Au$_{2}$AgPt in P2/m by GGA-PBEsol -> density 17.74 g/cm³, average nearest-neighbour interatomic distance 2.808 angstrom, lattice parameter along the a axis 5.010 angstrom, lattice parameter b 2.821 angstrom, length of lattice vector c 13.84 angstrom, β angle of the conventional unit cell 90.55 °
PbSi in Fm-3m by RPBE (remark: doubtful: it includes the strain energy of another functional's geometry) -> relative energy vs. the I$\bar{4}$m2 polymorph -19.29 meV atom⁻¹
Hf$_{3}$Ge$_{3}$N$_{8}$ in R3 by PET-OMat-S (machine-learned potential) -> K$_{0}$ 148 GPa
Ti$_{3}$GdF$_{15}$ in R3m by PBE+U -> maximum site-projected spin moment 6.830 μ_B